DFT results

Formula	Space group	Method	Result
Pd5Au2Zn	I4/mmm	DFT-r2SCAN	average Pd Bader charge -0.04 e; average Au Bader charge -0.25 e; average Zn Bader charge 0.67 e
Pt<sub>5</sub>Cu<sub>2</sub>Si	Pbam, #55	DFT-r2SCAN	average Pt Bader charge -0.49 e; average Cu Bader charge 0.45 e; average Si Bader charge 1.53 e
C<sub>14</sub>H<sub>12</sub>BrNO	P2<sub>1</sub>, #4	r²SCAN+rVV10	average C Bader charge 0.11 e; average H Bader charge 0.09 e; average O Bader charge -1.16 e; average N Bader charge -1.33 e; average Br Bader charge -0.07 e
Nd<sub>7</sub>Co<sub>6</sub>Al<sub>7</sub>	P4/mbm, #127	DFT-r2SCAN	average Nd Bader charge 1.20 e; average Co Bader charge -1.71 e; average Al Bader charge 0.26 e
Ba<sub>2</sub>MnScO<sub>6</sub>	Fm-3m, #225	r²SCAN+U	average Ba Bader charge 1.57 e; average Mn Bader charge 2.02 e; average Sc Bader charge 2.07 e; average O Bader charge -1.21 e
Sr<sub>3</sub>TaP<sub>4</sub>	Pnma, #62	r²SCAN+rVV10	average Sr Bader charge 1.43 e; average Ta Bader charge 1.40 e; average P Bader charge -1.43 e
UOs<sub>3</sub>B<sub>2</sub>	P6/mmm, #191	DFT-r2SCAN	average U Bader charge 1.47 e; average Os Bader charge -0.34 e; average B Bader charge -0.23 e
Sb<sub>2</sub>O(SO<sub>4</sub>)<sub>2</sub>	P4<sub>1</sub>2<sub>1</sub>2, #92	DFT-r2SCAN	average Sb Bader charge 2.15 e; average S Bader charge 4.08 e; average O Bader charge -1.39 e